Y6SeO12 (space group R-3)
functional: r2SCAN shifted to the HSE06 gap
refractive index at 589 nm (across c): 1.97
refractive index at 589 nm (along c): 1.96

Cu1 Sb4 Sc2 (space group P-4m2, #115)
functional: DFT (r2SCAN)
states at the Fermi level per eV per atom of its element (Sc 3d): 0.42
states at the Fermi level per eV per atom of its element (Cu 3d): 0.11
states at the Fermi level per eV per atom of its element (Sb 5s): 0.032
states at the Fermi level per eV per atom of its element (Sb 5p): 0.35

Er2HfS5 (space group Pnma)
functional: DFT (r2SCAN)
mean Bader charge (Er): 1.98 e
mean Bader charge (Hf): 2.25 e
mean Bader charge (S): -1.24 e

Ru2PdPt9 (space group P4/mmm)
functional: DFT (r2SCAN)
mean Bader charge (Ru): 0.60 e
mean Bader charge (Pd): 0.15 e
mean Bader charge (Pt): -0.15 e

Al16 Rh7 Ti6 (space group Fm-3m, #225)
functional: DFT (r2SCAN)
net moment: 0.02 μB/atom

Pt1 S2 Se4 Ta2 (space group C2/m, #12)
functional: r2SCAN+rVV10
plasma frequency: 2.24 eV
rms Fermi velocity: 5.58 ×10⁵ m/s
resistivity times mean free path: 56.4 ×10⁻¹⁶ Ω m²
lowest plasma frequency: 0.20 eV
highest plasma frequency: 3.79 eV
resistivity times mean free path along best axis: 19.8 ×10⁻¹⁶ Ω m²

MnVS4 (space group C2/m)
functional: hybrid DFT (HSE06)
computed band gap: 0.00 eV

Ca2 Ni1 O6 Pt1 (space group C2/m, #12)
functional: r2SCAN+U
mean Bader basin volume (Ca): 11.5 Å³
mean Bader basin volume (Ni): 8.2 Å³
mean Bader basin volume (Pt): 11.2 Å³
mean Bader basin volume (O): 12.0 Å³

Ir1 Si2 Zr2 (space group P4/mbm, #127)
functional: DFT (r2SCAN)
permittivity at 633 nm (ε1): 17
permittivity at 633 nm (ε2): 21

Au4 Ba1 Ca3 (space group P4/mmm, #123)
functional: DFT (r2SCAN)
unscreened plasma energy of free electrons: 5.06 eV
least unscreened plasma energy over polarisations: 4.95 eV
lowest plasmon: 10.38 eV
plasmonic quality −ε1/ε2 at 633 nm: 0.73
sunlight absorbed by an opaque piece: 37 %
daylight through a 10 nm film: 62 %

As3 K1 Mg4 (space group R-3m, #166)
functional: r2SCAN+rVV10 shifted to the HSE06 gap
refractive index at 589 nm (across c): 2.93
refractive index at 589 nm (along c): 3.06

C14H8S4 (space group Cc, #9)
functional: r2SCAN+rVV10
electrons per atom (filled shells, C 2p): 3.1
electrons per atom (filled shells, H 1s): 0.7
band centre from the valence band top (filled shells, H 1s): -7.12 eV
electrons per atom (filled shells, S 3p): 3.9
band centre from the valence band top (filled shells, S 3p): -4.79 eV